Computed values

1. monoclinic Ag5S2Cl (C2/m): GGA-PBEsol (remark: without LO-TO splitting) highest optical phonon frequency at Γ 285 cm⁻¹